First-principles data

CCSD(T) with measured sublimation enthalpies run on the reaction Rh(EtCp)(CO)2(g) + 37/2 O3(g) → Rh(s) + 7 CO2(g) + 2 CO(g) + 37/2 O2(g) + 9/2 H2O(g) finished: reaction enthalpy at 298 K = -67.58 eV
B2GP-PLYP-D3(BJ)//ωB97X-D3(BJ) run on gas-phase dissociative ionization e⁻ + Ni(NMe2)2 → Ni(NMe2)⁺ + NMe2 + 2 e⁻ (remark: not checked against measurements; a ground state's spin is unsure) finished: thermochemical threshold energy at 0 K = 9.17 eV
DD-PBE0 on HSE06 geometries run on α-Al2O3, interstitial Cu atom, charge 0, spin 1/2, about C1 symmetry, nucleus: Al with 5 O at 1.79 to 2.21 Å and 1 Cu at 2.12 Å, with the most spin (remark: this charge is never the stable one) finished: quadrupole coupling eQVzz/h of ²⁷Al = -19.9 MHz, net spin on the atom (in its Voronoi cell) = 0.271 electrons
B2GP-PLYP-D3(BJ)//ωB97X-D3(BJ) run on the gas-phase dissociative ionization e⁻ + AcOnBu → CH3CH2CH2CH2O⁺ (rearranged) + CH3CO + 2 e⁻, parent molecule: butyl acetate (remark: this method's mean absolute error is over its lab check's limit) finished: thermochemical threshold energy at 0 K = 10.22 eV
r²SCAN+rVV10 run on amorphous AlF3, ligand transfer F* + Si(CH3)4 → CH3* + SiF(CH3)3, which hands CH3 to a top Al atom (originally bonded to 5 F), 1.39 nm² supercell (remark: not checked against measurements; one site of one small amorphous model) finished: adsorption energy before reaction (negative if bound) = -0.70 eV, reaction energy (from the separated reactants to the separated products) = 0.25 eV, reaction energy (from the separated reactants to the adsorbed products, before desorption) = -0.09 eV, desorption energy of the gaseous product = 0.34 eV
r2SCAN run on Si substituting for Ti at the coincidence interface of C54 TiSi2(001) with Ta-terminated WC-type TaN(0001), one antisite atom in 1.38 nm², cells matched 7:19 at the surfaces, in-plane twist 4.2°, TaN strains -1.2% and -1.8%, abc setting ordered shortest to longest (remark: this method missed its lab check; an idealized interface, with no sites tried inside the TaN; the host has moments that may be an artifact; the conductor would break within itself first) finished: Rice-Wang change in the work of separation per antisite atom (negative if embrittling) (antisite atom on the TiSi2 fracture surface) = -0.56 eV, change in the work of separation per area (antisite atom on the TiSi2 fracture surface) = -0.07 J/m²
HISS run on Si dangling bond back-bonded to three C atoms near the interface of SiO2 on the polar (0001) and (000-1) faces of 4H-SiC, 0.8 Å into the 4H-SiC from interface 1, the Si face, (0001), of 4H-SiC against SiO2, total charge 0, reaction: Si-H + HCl → Si-Cl + H2 (remark: one path at one site in one model; not checked against measurements) finished: forward barrier = 1.71 eV, reverse barrier = 1.40 eV, reaction energy (final less initial state) = 0.31 eV
r²SCAN+rVV10 run on SiMeCl3 adsorbed on bare cubic TaN(100), distorted, intact molecule, surface coverage 0.65 nm^-2 (remark: this method missed its lab check; the thin slab distorts; the surface is metastable, as it has a lower form; at best metastable, as a reacted form is lower in r2SCAN+rVV10) finished: adsorption energy (negative if bound) = -2.79 eV
HSE06 run on 2H-MoS2 in P63/mmc, substitutional Sr impurity at the Mo site (remark: this charge state isn't settled) finished: distance from the Sr atom to its nearest neighbour, S (charge -4) = 2.65 Å, displacement of the Sr atom from the lattice site (charge -4) = 0.05 Å
r²SCAN-D4//ωB97X-D3(BJ) run on gas-phase dissociative ionization e⁻ + Mg(OH)(OMe) → Mg(OH)⁺ + OCH3 + 2 e⁻ (remark: not checked against measurements) finished: thermochemical threshold energy at 0 K = 11.25 eV
HSE06 run on alpha-quartz SiO2 in P3221, defect pair of an O interstitial and an O interstitial, ground-state structure at each charge state q (remark: the supercell may bias an open shell's anisotropy; not checked against measurements) finished: change in formation energy at a hydrostatic volume change of -1.5% (charge -1, Fermi level at the valence band top) = 131 meV, change in formation energy at a hydrostatic volume change of +1.5% (charge -1, Fermi level at the valence band top) = -126 meV, change in formation energy at -2% biaxial strain in the (001) plane (charge -1, Fermi level at the valence band top) = 359 meV, change in formation energy at +2% biaxial strain in the (001) plane (charge -1, Fermi level at the valence band top) = -336 meV, change in formation energy at -1% strain under uniaxial stress along [100] in the most favourable orientation (charge -1, Fermi level at the valence band top) = 64 meV, change in formation energy at +1% strain under uniaxial stress along [100] in the most favourable orientation (charge -1, Fermi level at the valence band top) = -120 meV
HSE06-D3(BJ)//r²SCAN+rVV10 run on hydroxylated monoclinic ZrO2 (-111) surface with a bridging OH density of 4.5 nm⁻², reaction O-H* + Hf(OtBu)4 → O-Hf(OtBu)3* + tBuOH (Hf(OtBu)4 = tetrakis(tert-butoxo)hafnium), surface cell area 1.33 nm² (remark: r2SCAN+rVV10 missed its lab check on barriers; includes a rearrangement of the surface) finished: activation barrier (from the adsorbed state) = 0.52 eV
HISS run on interstitial H atom in the vicinity of the a-SiO2/a-InGaZnO4 interface, site in a-SiO2 at 5.7 Å from interface no. 1, bound to 1 O in the +1 state and to 1 Si in the -1 state (remark: one site in one model; shallow levels aren't counted; its depth differs with its charge) finished: stable charge across the gap of amorphous InGaZnO4 = 1 e
r2SCAN run on a-InGaZnO4 (cooling rate 270 K/ps), Ga atom (bonded to 4 O; 3.17 Å from the defect) at interstitial H (charge -1; as a hydroxyl; nearest metals Ga at 2.4 Å, In at 2.5 Å, Zn at 2.6 Å, In at 2.7 Å and Zn at 2.7 Å) (remark: such values missed their lab check; a learned potential made the glass; it may ionize in a larger cell; metals trap two of the electrons, and in HSE06 such forms are almost never as stable as charge +1; includes a lasting rearrangement of the glass) finished: quadrupole coupling C_Q of ⁷¹Ga = 20.9 MHz, field-gradient asymmetry η = 0.40
ωB97M-V//ωB97X-D3(BJ) run on the gas-phase ion-pair formation e⁻ + Sn(iPr)(NMe2)2 → Sn(NMe2)2⁻ + iPr⁺ + e⁻ (remark: not checked against measurements) finished: thermochemical threshold energy at 0 K = 7.43 eV
LAK run on interstitial N in a TiN(001)/a-HfO2/TiN(001) stack with an excess of 5.2 O per nm², at interface 1, 1.2 Å away from the last atomic plane of the electrode, 8.6×10¹³ cm⁻² (remark: one site in one model; includes another atom's leaving its site) finished: number of Bader electrons that the electrode gains from the defect = -1.29, Bader charge of the N atom = -0.95 e
rev-vdW-DF2 run on Cl dissociation step SiCl2OC(CH3)(CHC(CH3)(O))(ad) → SiClOC(CH3)(CHC(CH3)(O))(ad) + Cl(ad) on the Si-terminated IrSi(011) slab (bulk cell with b < a < c) (remark: this method missed its lab check) finished: activation barrier from the adsorbed reactant = 0.13 eV
transition-state theory on RPBE with r²SCAN+rVV10's prefactor run on adsorbed Mo monomer on Cu(111) stretched biaxially by 1.5% (remark: not checked against measurements; only a scale, as the barrier is under 3 kT) finished: rate per path of hopping in the easiest direction (25 °C) = 5.7e+11 s⁻¹, rate per path of hopping in the easiest direction (100 °C) = 6.6e+11 s⁻¹, rate per path of hopping in the easiest direction (250 °C) = 7.9e+11 s⁻¹, rate per path of hopping in the easiest direction (400 °C) = 8.8e+11 s⁻¹
r2SCAN run on Ru_i in a-SiCN:H ([H] = 39 at.%), ensemble mean over amorphous models, lowest-energy site in each (remark: not checked against measurements; the glass is a bond-switching model; charge or spin leaves the guest in some cells; an electronic state is unsure; inside a band) finished: transition level above valence band (+3/+2) = -1.16 eV
r²SCAN+rVV10//PBE0-D3(BJ) run on gas-phase reaction MoO2F → MoOF + O (remark: not checked against measurements) finished: reaction enthalpy at 298 K = 636.8 kJ/mol
ωB97M(2)//ωB97M-V run on the gas-phase reaction Hf(OMe)3(OEt) → HfH(OMe)3 + MeCHO (remark: not checked against measurements; the saddle lies below the separated products) finished: activation enthalpy at 298 K (one step) = 200.3 kJ/mol
HSE06 run on GaN, defect pair of a substitutional Si impurity at the Ga site and the Ga vacancy, charge 0, spin 1, about C1 symmetry, nucleus: N with 3 Ga at 1.91 to 1.93 Å, 3.6 Å from the atom with the most spin (remark: the ground state is unsure) finished: isotropic ¹⁴N hyperfine coupling a = 18.5 MHz, axial ¹⁴N hyperfine coupling b (A∥ = a + 2b) = 19.2 MHz, quadrupole coupling eQVzz/h of ¹⁴N = 4.15 MHz, field-gradient asymmetry η = 0.01, net spin on the atom (in its Voronoi cell) = 0.848 electrons, net s spin on the atom (in its PAW sphere) = 0.024 electrons
rev-vdW-DF2 run on surface reaction CH2C_ads → CHC_ads + H_ads on CoSi2(110), Co/Si termination (remark: this method missed its lab check) finished: activation barrier from the adsorbed reactant = 1.16 eV
rev-vdW-DF2//r²SCAN+rVV10 run on fluorinated wurtzite ZnO(10-10), with 11.9 F per nm², reaction Zn(en)* + 2 F* → Zn vacancy + ZnF2(en)(g) (en = ethylenediamine) at a top Zn atom (originally bonded to 4 F and 1 O), 1.34 nm² cell (remark: not checked against measurements; the surface is metastable, as it has a lower form) finished: desorption energy of the etch product = 2.59 eV
PBEsol run on NaAu2 in Fd-3m, r2SCAN structure finished: product ρλ of resistivity and mean free path (constant mean free path) = 15.5 ×10⁻¹⁶ Ω m²
r²SCAN-D4//ωB97X-D3(BJ) run on polar dissociation of an isolated MnF4 molecule to MnF3⁺ and F⁻ by electron impact (remark: not checked against measurements) finished: thermochemical threshold energy at 0 K = 10.95 eV
r2SCAN run on In-Ga-Zn oxide (amorphous, 4:2:3 metal atomic ratio), O atom (bonded to 3 In and 1 Zn; 2.58 Å from the defect) at interstitial H (charge -1; as H on metal; nearest metals Ga at 1.8 Å, In at 1.8 Å, Zn at 2.5 Å, In at 2.8 Å and Ga at 2.8 Å) (remark: not checked against measurements; a learned potential made the glass; usually not the lowest form at this charge; without the cell's charged background, about 0.2 eV higher per unit of positive charge; with the core hole its sign may differ) finished: initial-state O 1s binding-energy shift (relative to its element's mean in the defect-free film) = 0.16 eV, initial-state O 1s binding-energy shift (relative to the same atom without the defect) = -0.09 eV
PBE0-D3(BJ)//ωB97X-D3(BJ) run on gaseous VCl3(SMe), name: trichloro(methanethiolato)vanadium (remark: not checked against measurements) finished: vertical ionization energy = 8.88 eV, adiabatic ionization energy = 8.73 eV, vertical electron affinity = 2.91 eV, adiabatic electron affinity = 3.39 eV, anion vertical detachment energy = 3.75 eV
HSE06 run on ordered Ga0.125Al0.875N in Cm, interstitial Mg atom, ordered alloy (remark: a lower state may be missing; the carriers may be the host's own; a further charge may be stable; this method missed its lab check) finished: highest stable charge = 2 e, lowest stable charge = 0.00 e
ωB97M-V//r²SCAN+rVV10 run on amorphous Si3N4 with 4.3 NH2 and 4.3 NH per nm², reaction N-H* + Si3H8 → N-SiH(SiH3)2* + H2, 1.16 nm² cell (remark: r2SCAN+rVV10 missed its lab check on barriers; a higher saddle may lie on the way; a lower path may exist; its edge-sharing tetrahedra may be unusually reactive; one patch of a glass that a learned potential made; the slab has a lower form) finished: activation barrier (from the adsorbed state) = 1.68 eV, transition-state energy (relative to the separated reactants) = 0.97 eV
PBEsol on rescaled r²SCAN geometries run on Al in Fm-3m, (111) cleavage with P replacing Al atoms at the fracture plane, P areal density 3.63 nm⁻², i.e. 1 per 4 in-plane primitive cells, uncharged cell, interlayer spacing 2.30 Å at the cut (remark: not checked against measurements) finished: relaxed work of separation (both faces together) = 1.611 J/m²
r²SCAN-D4/SMD//B3LYP-D4 run on wet-chemical scission of the zirconium silicate model compound Zr(OH)3–OSi(OH)3 at its Zr–O linkage by HF combined with H3O⁺ in aqueous medium, explicit solvation by 3 extra waters, 1 molar etchant in preassociated form, bond from metal to entering group formed first (remark: this method missed its lab check; includes the metal's uptake of water; the metal may hold too few waters; forms with a further bridge, which can be much lower, were left out) finished: Gibbs energy of the reactant complex relative to the separated reactants (25 °C) = -76.3 kJ/mol, Gibbs energy of the first transition state relative to the separated reactants (Zr-F forms, 25 °C) = -44.5 kJ/mol, Gibbs energy of the first intermediate relative to the separated reactants (with the bond whole and a new group other than water on the metal, 25 °C) = -111.7 kJ/mol, Gibbs energy of the second transition state relative to the separated reactants (2 H transfers, 25 °C) = -75.7 kJ/mol, Gibbs energy of the second intermediate relative to the separated reactants (with the bond whole and a new group other than water on the metal, 25 °C) = -78.3 kJ/mol, Gibbs energy of the third transition state relative to the separated reactants (Zr-O breaks, 25 °C) = -52.2 kJ/mol